Formula & Symmetry & Case & Method & Remark & Result \\
\hline
ordered Hf0.5Zr0.5O2 & Pc & Sr_{Hf}-Sr_{Hf} pair, polar orthorhombic phase, Hf and Zr in alternate (001) planes, charge -1, spin 1/2, about C1 symmetry, nucleus: Zr with 7 O at 2.02 to 2.29 Å, 3.99 Å from the atom with the most spin & HSE06 & this charge is never the stable one; the isotropic part is numerically unsure by about 3 MHz; the isotropic part lacks core polarization & ⁹¹Zr principal hyperfine coupling constant of smallest magnitude -13.2 MHz; ⁹¹Zr hyperfine interaction tensor eigenvalue of second-largest magnitude -13.5 MHz; largest-magnitude principal value of the ⁹¹Zr hyperfine tensor -30.8 MHz \\
rutile titanium(IV) oxide & - & Ni_{Ti} center, charge +2, spin 1, about Cs symmetry, nucleus: O with 3 Ti at 1.93 to 2.04 Å, 2.75 Å from the atom with the most spin & HSE06 & a lower, rearranged state exists; the ground state is unsure & ¹⁷O HFC principal value A_ii (lowest in magnitude) -0.38 MHz; ¹⁷O principal hyperfine coupling constant (middle by magnitude) -6.28 MHz; ¹⁷O principal hyperfine coupling constant (largest in magnitude) -7.71 MHz; core correction A_1c to the ¹⁷O Fermi-contact hyperfine coupling 3.44 MHz \\